DFT results

crystal & system & theory & remark & quadrupole interaction constant C_Q of the ⁷¹Ga nucleus [MHz] \\
\hline
amorphous InGaZnO4 of low density (4.75 g/cm³) & Ga atom (bonded to 4 O; 3.73 Å from the defect) at interstitial H (charge +1; as a hydroxyl; nearest metals Zn at 2.6 Å, In at 2.6 Å, In at 2.7 Å, Ga at 3.3 Å and Ga at 3.6 Å) & HSE06 on r2SCAN geometries & such values missed their lab check; a learned potential made the glass; includes a lasting rearrangement of the glass; the sign means little, as η is near 1 & 6.7 \\